First-principles data

crystal  symmetry  theory  VB1–VB2 splitting [eV]
Ag6SbAsS6  R3  r²SCAN  1.10
S₂I₂O₁₁ (iodyl disulfate)  Pna2₁  r²SCAN+rVV10  0.00
BaSn₂F₆  C2/c  r²SCAN  0.03
KTeS3  P-1  r²SCAN+rVV10  0.28
PtSiS  Pca2₁  r²SCAN  0.00
Ca2CdBiP  Cmc21  r²SCAN+rVV10  0.08
Tl₄Nb₂S₁₁  P1̄  r²SCAN+rVV10  0.05
BaTiS4  C2/c  r²SCAN+rVV10  0.00
K₂RaBr₆  P1̄  r²SCAN+rVV10  0.09
C15H12AuNO2  P-1  r²SCAN+rVV10  0.25
C₅H₁₃ClN₂O  P2₁  r²SCAN+rVV10  0.00
K₃RhO₄  P1̄  r²SCAN  0.03
PbHgTc₂O₈  R3̄m  r²SCAN  1.82
Rb3KAg2P2  Pm  r²SCAN+rVV10  0.23
Bi₂S₆O₂₁  P1̄  r²SCAN+rVV10  0.00
AgAlSnSe4  I-4  r²SCAN+rVV10  0.00
Rb₄Sm₃BiSe₈  R3̄m  r²SCAN+rVV10  0.00
AgW₃O₉F  Cc  r²SCAN  0.00
LiNiPaSe₃  P2₁/m  r²SCAN  0.03
ordered BaSe₀.₂S₀.₈  Immm  r²SCAN+rVV10  0.00
Ba4Zr3S10  I4/mmm  r²SCAN+rVV10  0.00
Cs₂Sr₂BiP  P4mm  r²SCAN+rVV10  0.00
C₁₃H₁₅NO  P1̄  r²SCAN+rVV10  0.01
γ-GaSe  R3m  r²SCAN+rVV10  1.21
ScNbSi2O8  I-4m2  r²SCAN  0.23
Ba5As2OSe  Cmc21  r²SCAN+rVV10  0.04
PbBiO₂Br (lead bismuth oxybromide)  Cmcm  r²SCAN  0.00
Cs₃K₂CuP₂  R3̄m  r²SCAN+rVV10  0.00
C₂₂H₂₆Cl₂N₆Pd  P1̄  r²SCAN+rVV10  0.10
CsTl₂VSe₄  I4̄2m  r²SCAN+rVV10  0.08
YS₂ (yttrium disulfide)  Pnma  r²SCAN  0.00
RbTlGeI₄  I4mm  r²SCAN+rVV10  1.16